{"compound": "iridium copper silicide (IrCuSi2)", "space_group": "Pmc21, No. 26", "method": "DFT (r2SCAN)", "magnetic moment [μ_B/atom]": 0.00}